Calculated properties

Compound; System; Functional; Remark; Apparent activation barrier, referenced to the gas-phase reactant [eV]; Difference in gas-referenced transition-state energy between the covered and clean surfaces (covered − clean) [eV]
the reaction WO2Cl2* → WO2Cl* + Cl* on Si-terminated tetragonal WSi2(112) precovered with 5.6 I per nm²; 1.24 nm² cell; RPBE//rev-vdW-DF2; "the saddle has no imaginary mode on a rigid slab; the surface itself rearranges; counts from the reactant's rearranged layer; the top may be too high, as its layer is in a higher form than the reactant's; may include a further rebuilding of the surface"; 1.99; 2.97